Computed values

Crystal & Space group & System & Functional & Maximum long-time d-shell magnetic moment in the paramagnetic phase [μ_B] & Maximum instantaneous local moment of a d shell [μ_B] \\
\hline
manganese aluminum & P4/mmm & In at the Al position (In$_{Al}$), 1/16 substitution & PBEsol+DMFT & 2.343 & 2.814 \\
Nb$_2$AlC MAX phase & - & Fe at the Al position (Fe$_{Al}$), 25% Fe substitution & PBEsol+DMFT & 1.222 & 2.166 \\
Co$_5$B$_2$Si & Fmmm & Ir at the Co position (Ir$_{Co}$) (3-fold site), 1/20 substitution & PBEsol+DMFT & 0.412 & 1.464 \\
Co$_4$NiSi$_{10}$ & I4/mmm & Mn at the Co position (Mn$_{Co}$) (site 1 of 2), 12.5% Mn substitution & PBEsol+DMFT & 1.094 & 1.980 \\
double perovskite Ca$_2$CoTeO$_6$ & - & - & PBEsol+DMFT & 2.845 & 2.875 \\
FeCoSb$_4$ & P2/m & neutral Co on the Fe site (Co$_{Fe}$), 24-atom supercell & PBEsol+DMFT & 0.616 & 1.715 \\
Co$_2$CuSi$_2$ & P4/mbm & As at the Si position (As$_{Si}$), 1/12 substitution & PBEsol+DMFT & 0.089 & 1.315 \\
Mn2Cr3AlS8 & R-3m & neutral Mn-on-Cr antisite, 28-atom cell & PBEsol+DMFT & 4.710 & 4.742 \\